Computed values

According to G0W0@ωB97X-D3(BJ)//ωB97X-D3(BJ), gaseous CHCl=CHCl (name: (Z)-1,2-dichloroethylene) (remark: not checked against measurements) has a negative of the energy of occupied level 10 relative to vacuum, counted from the highest, degenerate levels grouped of 23.6 eV, a negative of the energy of occupied level 11 relative to vacuum, counted from the highest, degenerate levels grouped of 26.2 eV and a negative of the energy of occupied level 12 relative to vacuum, counted from the highest, degenerate levels grouped of 27.9 eV.